Pb2Sn2ZnTe5 (space group P3m1) by SevenNet-l3i5 (machine-learned potential) (remark: without LO-TO splitting) => top zone-centre optical mode 161 cm^-1
ScAlN$_{2}$ (space group R3m, no. 160), under biaxial strain of +3% in the (0001) plane by PET-OMAD-S (machine-learned potential) => frequency of the lowest Γ-point optical mode (negative values denote imaginary frequencies) 178.4 cm^-1, κ$_{l}$,avg (300 K) 56.89 W/m-K, κ$_{L}$ perpendicular to c at room temperature 63.09 W/m-K, κ$_{ph}$ ∥ c at room temperature 44.50 W/m-K, average κ$_{L}$ at room temperature (isotopically pure) 56.93 W/m-K